Computed values

Q: What does DD-PBE0 on r2SCAN geometries give for an interstitial Ga atom in normal-density a-SiO<sub>2</sub> generated by bond switching (charge +1, mean over cells) (remark: not checked against measurements; the glass is a bond-switching model)?
A: The energy barrier to migrate 10 Å from the most stable site is 0.62 eV.

Q: What does DD-PBE0 on r2SCAN geometries give for one additional Ga atom in an H-free amorphous SiOC network with 9% C (charge +1, mean over cells) (remark: not checked against measurements; the glass is a bond-switching model)?
A: The energy barrier to migrate 10 Å from the most stable site is 0.47 eV.

Q: What does DD-PBE0 on r2SCAN geometries give for an added Ga atom in a-Si<sub>3</sub>N<sub>4</sub> (charge +1, mean over cells) (remark: not checked against measurements; a learned potential made the glass; an electronic state is unsure; the guest binds to a flaw of the glass in some cells; a lower path may be missing)?
A: The energy barrier to migrate 10 Å from the most stable site is 4.57 eV.

Q: What does HSE06 on r2SCAN geometries give for an extra K atom in hydrogenated amorphous silicon carbonitride (SiCN:H) with 39% H (charge +1, mean over cells) (remark: not checked against measurements; the glass is a bond-switching model)?
A: The energy barrier to migrate 10 Å from the most stable site is 0.79 eV.

Q: What does HSE06 on r2SCAN geometries give for an Na atom inserted into amorphous SiOCN containing 11% H (charge +1, mean over cells) (remark: not checked against measurements; the glass is a bond-switching model)?
A: The energy barrier to migrate 10 Å from the most stable site is 0.87 eV.

Task: estimate the r²SCAN result for an added Mn atom in a-SiO<sub>2</sub> (charge +1, mean over cells) (remark: this method missed its lab check; a learned potential made the glass).
Answer: energy barrier to migrate 10 Å from the most stable site 0.65 eV

Task: estimate the r2SCAN+rVV10 on r2SCAN geometries result for interstitial Ga in a-Si:H with 10 at.% H (charge +1, mean over cells) (remark: not checked against measurements; a learned potential made the glass; a saddle is unconfirmed; may be too low, as a lower state was found).
Answer: energy barrier to migrate 10 Å from the most stable site 2.34 eV

Task: estimate the HSE06 on r2SCAN geometries result for an added Cu atom in a-HfO<sub>2</sub> (charge +1, mean over cells) (remark: not checked against measurements; a learned potential made the glass; a lower path may be missing).
Answer: energy barrier to migrate 10 Å from the most stable site 2.34 eV

Q: What does r2SCAN+rVV10 on r2SCAN geometries give for an added Mg atom in a-Si<sub>3</sub>N<sub>4</sub> (charge 0, mean over cells) (remark: not checked against measurements; a learned potential made the glass; the guest binds to a flaw of the glass in some cells)?
A: The energy barrier to migrate 10 Å from the most stable site is 3.78 eV.

Task: estimate the PBEsol on r2SCAN geometries result for an extra Cu atom in amorphous La2Si2O7 (charge 0, mean over cells) (remark: not checked against measurements; a learned potential made the glass; charge or spin leaves the guest in some cells).
Answer: energy barrier to migrate 10 Å from the most stable site 1.46 eV

Task: estimate the DD-PBE0 on r2SCAN geometries result for an added Ir atom in a-HfSiO<sub>4</sub> (charge +1, mean over cells) (remark: not checked against measurements; a learned potential made the glass).
Answer: energy barrier to migrate 10 Å from the most stable site 2.45 eV

Q: What does r²SCAN give for an added Al atom in a-Al<sub>2</sub>SiO<sub>5</sub> (charge +3, mean over cells) (remark: not checked against measurements; a learned potential made the glass; a lower path may be missing)?
A: The energy barrier to migrate 10 Å from the most stable site is 3.02 eV.

Q: What does DD-PBE0 on r2SCAN geometries give for low-density a-SiO<sub>2</sub> with one extra Na atom (charge 0, mean over cells) (remark: not checked against measurements; the glass is a bond-switching model; charge or spin leaves the guest in some cells)?
A: The energy barrier to migrate 10 Å from the most stable site is 0.55 eV.

Task: estimate the HSE06 on r2SCAN geometries result for an extra Zn atom in amorphous MgAl2O4 (charge +2, mean over cells) (remark: not checked against measurements; a learned potential made the glass; a lower path may be missing).
Answer: energy barrier to migrate 10 Å from the most stable site 1.93 eV

Q: What does r²SCAN give for an extra Al atom in amorphous Al3O3N (charge +3, mean over cells) (remark: not checked against measurements; a learned potential made the glass; a lower path may be missing)?
A: The energy barrier to migrate 10 Å from the most stable site is 3.02 eV.

Q: What does PBEsol on r2SCAN geometries give for an added Ru atom in a-AlN (charge 0, mean over cells) (remark: not checked against measurements; a learned potential made the glass; an electronic state is unsure)?
A: The energy barrier to migrate 10 Å from the most stable site is 3.25 eV.

Q: What does r²SCAN give for an extra In atom in hydrogenated amorphous silicon carbonitride (SiCN:H) with 39% H (charge +1, mean over cells) (remark: not checked against measurements; the glass is a bond-switching model)?
A: The energy barrier to migrate 10 Å from the most stable site is 1.01 eV.

Task: estimate the DD-PBE0 on r2SCAN geometries result for an added Ru atom in a-Y<sub>2</sub>Si<sub>2</sub>O<sub>7</sub> (charge 0, mean over cells) (remark: not checked against measurements; a learned potential made the glass; a saddle is unconfirmed).
Answer: energy barrier to migrate 10 Å from the most stable site 2.67 eV

Task: estimate the HSE06 on r2SCAN geometries result for an added Pb atom in a-SiO<sub>2</sub> (charge +1, mean over cells) (remark: the same calculation in r2SCAN missed its lab check; a learned potential made the glass).
Answer: energy barrier to migrate 10 Å from the most stable site 0.94 eV

Task: estimate the PBEsol on r2SCAN geometries result for an extra Zn atom in organosilicate glass (SiCOH) with one methyl group to each Si (charge 0, mean over cells) (remark: not checked against measurements; the glass is a bond-switching model; a lower path may be missing).
Answer: energy barrier to migrate 10 Å from the most stable site 1.17 eV

Task: estimate the HSE06 on r2SCAN geometries result for an added Zn atom in a-Si<sub>4</sub>O<sub>5</sub>N<sub>2</sub> (charge 0, mean over cells) (remark: not checked against measurements; a learned potential made the glass).
Answer: energy barrier to migrate 10 Å from the most stable site 2.25 eV

Task: estimate the HSE06 on r2SCAN geometries result for an extra Na atom in organosilicate glass (SiCOH) with one methyl group to each Si (charge 0, mean over cells) (remark: not checked against measurements; the glass is a bond-switching model; charge or spin leaves the guest in some cells).
Answer: energy barrier to migrate 10 Å from the most stable site 0.61 eV

Q: What does PBEsol on r2SCAN geometries give for an added Co atom in a-CaMgSi<sub>2</sub>O<sub>6</sub> (charge +2, mean over cells) (remark: not checked against measurements; a learned potential made the glass)?
A: The energy barrier to migrate 10 Å from the most stable site is 1.99 eV.

Q: What does HSE06 on r2SCAN geometries give for an extra Cd atom in fluorosilicate glass (SiOF) with 7% F (charge 0, mean over cells) (remark: not checked against measurements; the glass is a bond-switching model)?
A: The energy barrier to migrate 10 Å from the most stable site is 1.56 eV.

Q: What does HSE06 on r2SCAN geometries give for one additional Al atom in an amorphous borosilicate network with four B atoms per 15 Si atoms (charge +1, mean over cells) (remark: not checked against measurements; the glass is a bond-switching model)?
A: The energy barrier to migrate 10 Å from the most stable site is 2.67 eV.

Q: What does DD-PBE0 on r2SCAN geometries give for an added Zn atom in a-ZrO<sub>2</sub> (charge +2, mean over cells) (remark: not checked against measurements; a learned potential made the glass)?
A: The energy barrier to migrate 10 Å from the most stable site is 2.96 eV.

Task: estimate the DD-PBE0 on r2SCAN geometries result for an extra Ga atom in amorphous AlN (charge +1, mean over cells) (remark: not checked against measurements; a learned potential made the glass; charge or spin leaves the guest in some cells; a lower path may be missing).
Answer: energy barrier to migrate 10 Å from the most stable site 3.68 eV

Q: What does r2SCAN+rVV10 on r2SCAN geometries give for an added Na atom in a-Zn<sub>2</sub>SiO<sub>4</sub> (charge +1, mean over cells) (remark: not checked against measurements; a learned potential made the glass; may be too low, as a lower state was found)?
A: The energy barrier to migrate 10 Å from the most stable site is 1.94 eV.

Task: estimate the DD-PBE0 on r2SCAN geometries result for an extra Na atom in amorphous Ga2O3 (charge +1, mean over cells) (remark: not checked against measurements; a learned potential made the glass).
Answer: energy barrier to migrate 10 Å from the most stable site 2.70 eV

Task: estimate the DD-PBE0 on r2SCAN geometries result for an extra Cu atom in amorphous SiO2 (charge 0, mean over cells) (remark: not checked against measurements; a learned potential made the glass).
Answer: energy barrier to migrate 10 Å from the most stable site 0.55 eV

Q: What does PBEsol on r2SCAN geometries give for an extra Cu atom in amorphous SiO2 with one OH group to six Si (charge 0, mean over cells) (remark: not checked against measurements; the glass is a bond-switching model; a lower path may be missing)?
A: The energy barrier to migrate 10 Å from the most stable site is 1.45 eV.

Task: estimate the r2SCAN+rVV10 on r2SCAN geometries result for an added Na atom in a-AlN (charge +1, mean over cells) (remark: not checked against measurements; a learned potential made the glass; a lower path may be missing).
Answer: energy barrier to migrate 10 Å from the most stable site 3.22 eV